DFT results

compound; symmetry; case; method; remark; E_surf [J m⁻²]
Hf3Ti2TaN6; C2/m; (010) surface, 14.0 Å film; r2SCAN+SOC; doubtful: it includes the strain energy of another functional's geometry; 2.70
PuRu2Si2; No. 139; (100) surface, 8.2 Å thin film; PET-OMat-S (machine-learned potential); -; 2.25
Ti2NbCo; No. 123; (110) surface, 6.4 Å thin film; PBEsol; -; 2.26
ScCoP; No. 62; (010) surface, 7.4 Å thin film; HISS; doubtful: it includes the strain energy of another functional's geometry; 2.00
CaAg2ZnF8; No. 12; (010) surface, 10.3 Å thin film; r2SCAN+SOC; doubtful: it includes the strain energy of another functional's geometry; 0.37
Hf2ZnC; No. 166; (11-20) surface, 6.5 Å thin film; LDA; doubtful: it includes the strain energy of another functional's geometry; 2.79
Hf5C4N; No. 71; (010) surface, 9.2 Å thin film; r2SCAN; -; 1.85
BaMoF6; R-3m; (11-20) surface, 3.7 Å film; PET-OMat-S (machine-learned potential); -; 0.19
NbNiSi; No. 62; (001) surface, 7.0 Å thin film; SG4; doubtful: it includes the strain energy of another functional's geometry; 3.11
BaCuSb; No. 194; (11-20) surface, 9.1 Å thin film; PET-OMat-S (machine-learned potential); -; 0.59
CrTiSiN; No. 160; (11-20) surface, 7.2 Å thin film; PBEsol; doubtful; 1.98
NaErCl4; No. 13; (001) surface, 10.2 Å thin film; MACE-MPA-0 (machine-learned potential); -; 0.28
TiCu2Ga; No. 225; (110) surface, 6.3 Å thin film; PBEsol; -; 1.85
Ag4Cu; No. 129; (110) surface, 8.1 Å thin film; PBEsol; -; 1.17
LiBa2AgP2; No. 187; (11-20) surface, 11.1 Å thin film; HSE06; -; 0.77
Mn2Zr2CGe2; No. 139; (100) surface, 7.6 Å thin film; MACE-MPA-0 (machine-learned potential); -; 1.58
CsCrSe2; No. 166; (11-20) surface, 5.8 Å thin film; PBEsol; doubtful; 0.39
Ca5Zn4Ga; No. 123; (101) surface, 10.6 Å thin film; r2SCAN; -; 0.91
Ti3V2N4; C2/m; (001) surface, 18.6 Å film; HSE06; doubtful: it includes the strain energy of another functional's geometry; 2.79
MgSn2As2; No. 166; (11-20) surface, 8.1 Å thin film; SG4; doubtful: it includes the strain energy of another functional's geometry; 0.61
Nb4AgSnC2; P-6m2; (11-20) surface, 4.8 Å film; HISS; doubtful: it includes the strain energy of another functional's geometry; 2.24
CdGa4Sb4S; No. 160; (11-20) surface, 4.3 Å thin film; MACE-MPA-0+D3(BJ) (machine-learned potential); -; 0.54
Ti5AlPb2; No. 140; (101) surface, 6.9 Å thin film; r2SCAN+SOC; doubtful: it includes the strain energy of another functional's geometry; 1.63
WC-type ruthenium monoboride; -; (11-20) surface, 9.9 Å thin film; r2SCAN+SOC; doubtful: it includes the strain energy of another functional's geometry; 3.14